Simulation summary

[SevenNet-l3i5 (machine-learned potential)] NaScAg2Cl6 in R3 (remark: without LO-TO splitting): highest phonon wavenumber at q = 0 (without LO–TO splitting) = 266 cm-1
[r2SCAN] tetragonal Mn₂ScP₂ in I4/mmm, #139 (remark: doubtful: it relaxed to a cell whose proportions differ from the given one's by over 8%): atomic volume = 14 A^3/atom
[PET-OMAD-S+D3(BJ) (machine-learned potential)] tetragonal WNb₂HfO₁₀ in P4, #75, under 10 GPa pressure: atomic volume = 12 A^3/atom
[r2SCAN] ZnNbVO6 in Cm, +2% uniaxial strain along [100], other dimensions held: m_h* (harmonic average over directions) = 1.686 m_0, strain energy E_s = 2.324 meV/atom, σ_uniaxial (tensile > 0) = 3.613 GPa
[TASK] tetragonal ordered Zr₀.₈Ti₀.₂Zn in P4/mmm, #123: reflectance R at λ = 589 nm = 52.81 %, index of refraction at 589 nm = 3.818, k at 589 nm = 3.025, index of refraction at 193 nm = 1.876, k at 193 nm = 1.636
[HSEsol] CdTaNi2 in P4/mmm: frequency of the lowest Γ-point optical mode (negative values denote imaginary frequencies) = 91.03 cm-1
[OFR2] L12 Pt3In in Pm-3m, +1.6% uniaxial strain along [110], other dimensions held: electronic density of states near the Fermi level (within about 0.2 eV) = 0.757 states/eV per atom, mean Fermi velocity ⟨v_F⟩ = 3.973 10⁵ m/s, strain energy E_s = 3.936 meV/atom, σ_uniaxial (tensile > 0) = 4.774 GPa
[HSE06] Na3P in Pm-3m: calculated minimum vertical band gap = 1.110 eV, m_h* (harmonic average over directions) = 1.324 m_0, G_H = 6.98 GPa, isotropic Young's modulus in the Voigt–Reuss–Hill (VRH) scheme = 18.04 GPa, elastic stiffness constant C11 = 42.10 GPa, elastic stiffness constant C12 = 0.70 GPa
[HSE06] wurtzite CdSe in P63mc, +1.2% uniaxial strain along [1-100]: calculated E_gap = 1.5 eV [experimental value: unstrained CdSe (hexagonal, P63mc): band gap = 1.74 eV]
[SevenNet-0 (machine-learned potential)] rhombohedral OsCdCl₆ in R3̄, #148: elastic stiffness constant C44 = 9.82 GPa, ν_H = 0.310, longitudinal sound velocity v_l (polycrystalline) = 2.873 km s⁻¹, polycrystalline transverse sound velocity = 1.506 km s⁻¹, elastic Debye temperature θ_D = 173.1 K
[MACE-MPA-0 (machine-learned potential)] rhombohedral PdAg₆ in R3̄, #148: elastic stiffness constant C44 = 26.20 GPa, ν_H = 0.350, longitudinal sound velocity v_l (polycrystalline) = 3.607 km s⁻¹, polycrystalline transverse sound velocity = 1.731 km s⁻¹, elastic Debye temperature θ_D = 223.0 K
[r2SCAN] monoclinic Sr₂BaS₃ in C2/c, #15: m_h* (harmonic average over directions) = 0.590 m_0, total energy with respect to the Immm-ordered phase = -0.430 meV/atom
[r2SCAN+SOC] monoclinic Ni₆Rh₃V₂Ta in C2/m, #12, +3% biaxial strain parallel to (100): electronic density of states near the Fermi level (within about 0.4 eV) = 0.920 states/eV per atom
[r2SCAN] orthorhombic Zn₂BaSi₂O₇ in Cmcm, #63: first-shell Zn bond distance (max.) = 1.987 Å
[SG4] trigonal IrLi₂AgH₆ in P3̄m1, #164: elastic stiffness constant C13 = 1.85 GPa, elastic stiffness constant C33 = 195.4 GPa, elastic stiffness constant C44 = 1.57 GPa, ν_H = 0.319
[r2SCAN+rVV10] Sn2ZrS4Te2 in P-3m1, at 8 GPa: (V − V_0)/V_0 = -14.73 %
[PBEsol] monoclinic AlGa₂B₂As₅ in Cm, #8, -1% biaxial strain parallel to (010) (remark: doubtful: the gap is so narrow that the bands may be inverted): m_h* (harmonic average over directions) = 0.325 m_0
[r2SCAN-L] tetragonal Pt₆MnCr in P4/mmm, #123, +1% biaxial strain parallel to (110): net magnetization = 0.9 μB/atom
[SCAN] hexagonal Al₂ZnB₆ in P6/mmm, #191: calculated E_gap = 0.0 eV
[PET-OMAD-S (machine-learned potential)] trigonal Ta₃TiSi₂C₆ in P3m1, #156: atomic volume = 13 A^3/atom
[EAM (force field)] orthorhombic Mo₄W₃ in Fmm2, #42, uniaxial strain ∥ [001]: -0.8%: atomic volume = 16 A^3/atom
[PBEsol] CaRuCuSi2 in F222, I-4m2 order: electronic density of states near the Fermi level (within about 0.4 eV) = 0.537 states/eV per atom
[OFR2] Ag2AsF8 in C2/m (remark: doubtful: it includes the strain energy of another functional's geometry): ΔE_f = -1.6 eV per atom
[LAK] Cd3Zn2S5 in I-4m2: atomic volume = 24 A^3/atom